Computed values

## one Cs atom on free-standing graphene with a four-atom vacancy (one C plus its three nearest neighbours removed) whose 6 rim atoms each carry one H, where it lands
r2SCAN+rVV10 results
Bader charge of Cs: 0.89 e
Hirshfeld moment of Cs: 0.00 μB
net spin moment: 1 μB
shortest Cs-C distance: 3.07 Å

## one cesium atom on an unsupported hexagonal BN monolayer with a 21.8° tilt boundary of five- and seven-membered rings, with B-B bonds, where it lands from above
r2SCAN+rVV10 results
Bader charge of Cs: 0.79 e
Hirshfeld moment of Cs: 0.16 μB
net spin moment: 1 μB
shortest Cs-N distance: 3.18 Å
shortest Cs-B distance: 3.27 Å

## one Cs atom on free-standing pristine monolayer 1H-MoSe2, where it lands
r2SCAN+rVV10 results
Bader charge of Cs: 0.90 e
shortest Cs-Se distance: 3.52 Å

## Cs atom inserted into amorphous SiO2, charge +1, mean over cells
DFT-r2SCAN results
remark: a learned potential made the glass
Bader charge of Cs (at the start of migration): 0.94 e
net spin moment (at the start of migration): 0 μB
distance from Cs to its nearest atom (at the start of migration): 3.23 Å
strain energy of the glass (at the start of migration): 0.19 eV